DFT results

| crystal | space group | case | method | remark | result |
|---|---|---|---|---|---|
| IrBiTe | Pca21 | - | DFT-HSE06 | - | computed Eg 0.84 eV |
| CSiTi2 | No. 123 | - | DFT (LDA) | - | heat of formation -0.28 eV per atom |
| BaCuO2 | No. 63 | - | DFT-PBEsol | - | net spin moment 0.24 μB/atom |
| Pb3SSeTe2Zn | No. 6 | +1.2% axial strain in the [001] direction | DFT-PBEsol | - | computed Eg 0.49 eV |
| RbKF2 | Fm-3m | - | DFT-PBEsol | without LO-TO splitting | top zone-centre optical mode 193 cm⁻¹ |
| Ta2TiMoP4 | Pmm2 | - | WC | - | DOS within ~0.2 eV of EF 0.246 states/eV per atom |
| TaTi4C5 | I4/m | - | DFT-PBEsol | - | C33 597.6 GPa; C44 194.8 GPa; Voigt-Reuss-Hill Poisson ratio ν_VRH 0.203; polycrystalline longitudinal sound velocity 8.916 km s⁻¹; speed of sound (shear waves, polycrystal) 5.441 km s⁻¹; θD from elastic constants 826.9 K |
| GeSe4Sn | No. 12 | (100) biaxial strain, ε = +1.5% | N12-SX | - | computed min. direct gap 0.985 eV |
| GeHfO8Pb2 | No. 47 | at the lattice parameters of HfSn2GeO8 | DFT-HSE06 | - | computed min. direct gap 2.260 eV |
| MgS2 | No. 166 | - | PET-OMat-S (machine-learned potential) | - | volume per atom 20.9 Å³ per atom |
| Ge2HfPt | No. 129 | - | mBEEF | - | heat of formation -0.63 eV per atom |
| Cd3MnSe4 | R3m | - | HSE12s | not the ground state | orientationally averaged effective hole mass (harmonic average) 0.337 mₑ; isotropic shear modulus μ (Hill approximation) 16.70 GPa; Young's modulus E in the Hill approximation 45.22 GPa; C11 79.20 GPa; C12 40.67 GPa; C13 35.27 GPa |
| CoGeNiSi3 | No. 160 | +0.8% axial strain in the [0001] direction | DFT-HSE06 | - | DOS within ~0.2 eV of EF 0.156 states/eV per atom; strain energy per atom 0.442 meV/atom; σ_uniaxial (tensile > 0) 1.513 GPa |
| CdHgMgTe4Zn | No. 8 | (010) in-plane biaxial strain of -3%, no out-of-plane cell relaxation | DD-PBE0 | - | computed min. direct gap 1.457 eV |
| Al2BiO8Sb | No. 65 | - | DFT-HSE06 | - | computed Eg 2.10 eV |
| B3NP2 | No. 63 | - | rVV10 | - | bulk modulus B0 84 GPa |